- triclinic C4H6N4O3Se2 (P-1), -2.4% biaxial strain parallel to (100), zero out-of-plane strain: rVV10 E_strain 1.946 meV/atom, direction-averaged in-plane stress σip (positive for tension) -1.256 GPa